Crystal; Symmetry; Case; Functional; Remark; Bond-stretching force constant k between H and its nearest Se neighbor [eV/Å²]; Bond-stretching force constant k between H and its nearest Zn neighbor [eV/Å²]; Radial force constant k_r between H and each of the 2nd to 4th closest neighbouring Zn atoms [eV/Å²]; Radial force constant k_r between H and each of the 2nd to 4th closest neighbouring Se atoms [eV/Å²]
zinc-blende ZnSe; F-43m; interstitial H, charge +1; DFT (PBEsol); "its small supercell probably lowers the symmetry; rough, as an atom is too loosely held to be harmonic"; 16.6; -0.1; 0.2; 0.2